HSE06 gives a carbon atom occupying a nitrogen lattice site adjacent to a zinc atom occupying an aluminum lattice site (C(N)–Zn(Al)) in 2H-AlN (charge -1, spin 1/2, about C3v symmetry, nucleus: Al with 4 N at 1.85 to 1.90 Å, 3.74 Å from the atom with the most spin, mean of 6 alike) (remark: the isotropic part lacks core polarization) an isotropic ²⁷Al HFCC of -1.21 MHz and a b(²⁷Al) = (A∥ − A_iso)/2 of 0.32 MHz.